The etch step (*O)2Si(CH3)2 + HF(g) → (*O)SiF(CH3)2 + *OH (HF breaking the Si-O back bond) on amorphous SiO2 with 4.1 Si-CH3 per nm² (at the Si that starts bonded to O at 1.64, O at 1.65, C at 1.84 and C at 1.85 Å, whose 1.65 Å bond breaks, 1.45 nm² cell) was studied in transition-state theory on HSE06-D3(BJ)//r2SCAN+rVV10 with a CCSD(T) cluster correction (remark: r2SCAN+rVV10 missed its lab check on barriers; may include the release of crowding strain; one patch of a glass that a learned potential made; one site of one small amorphous model), where its log10 of the rate of crossing the barrier in s⁻¹ (from the gas at 1 Torr, per free site, 25 °C) equals -17.0, its log10 of the rate of crossing the barrier in s⁻¹ (from the gas at 1 Torr, per free site, 250 °C) equals -8.6, its log10 of the rate of crossing the barrier in s⁻¹ (from the gas at 1 Torr, per free site, 600 °C) equals -4.1, its log10 of the rate constant of crossing the barrier in s⁻¹ (from the adsorbed state, 25 °C) equals -13.2, its log10 of the rate constant of crossing the barrier in s⁻¹ (from the adsorbed state, 250 °C) equals -2.6 and its log10 of the rate constant of crossing the barrier in s⁻¹ (from the adsorbed state, 600 °C) equals 3.0. CH₃OH* + F* → CH₃O* + HF* on Ru(0001) was studied in harmonic transition-state theory on optB88-vdW//rev-vdW-DF2 (remark: the same calculation in rev-vdW-DF2 missed its lab check on barriers), where its log10 of the backward rate constant in s⁻¹ (300 °C, per site at unit coverages) equals 11.7. An H atom (neighbours Ga at 1.59 Å (which has 3 O), Ga at 1.82 Å (4 O); nearest O at 2.44 and 2.50 Å; H at 2.21 Å) at an O vacancy holding two H (charge 0; as two H on metals; the missing O was bonded to 1 In and 2 Ga; nearest metals Ga at 2.0 Å, Ga at 2.0 Å, In at 2.4 Å, Zn at 2.9 Å and Zn at 3.0 Å) in amorphous InGaZnO₄ was studied in r²SCAN (remark: such values missed their lab check, which had only other elements; a learned potential made the glass), where its quadrupole coupling C_Q of ²H equals 0.091 MHz and its field-gradient asymmetry η equals 0.12. Mo in an interstitial position (Moᵢ) in HfO₂ (Pca2₁, orthorhombic) was studied in r2SCAN with HSE06 band edges (remark: a lower state may be missing; a further charge may be stable), where its highest stable charge equals 6 e and its lowest stable charge equals 0.00 e. the Σ49 (9-14)[11-2] symmetric tilt grain boundary in bcc Mo was studied in r²SCAN (remark: this method missed its lab check), where its grain boundary energy equals 2.338 J/m² and its excess volume per area equals 0.30 Å.